First-principles data

AlB2PAs2 (Imm2, no. 44), -1% [010] uniaxial strain | PBEsol | longest distance from Al to its first shell of neighbours 2.431 Å | mean transverse strain 0.204 %
Al2Te3 (Cc), at 2 GPa | r2SCAN | longest distance from Al to its first shell of neighbours 2.656 Å | change in volume -6.050 %
ordered In0.5Al0.5S0.5Te0.5 (Pm, no. 6), (001) plane strained biaxially by +0.5% | PBEsol | longest distance from Al to its first shell of neighbours 2.716 Å | strain normal to the (001) plane -0.226 %
Al2CoY (Cmcm, no. 63), +1% [100] uniaxial strain | r2SCAN | longest distance from Al to its first shell of neighbours 2.774 Å | mean transverse strain -0.349 %
GaAl2NP2 (Imm2) | r2SCAN | longest distance from Al to its first shell of neighbours 1.883 Å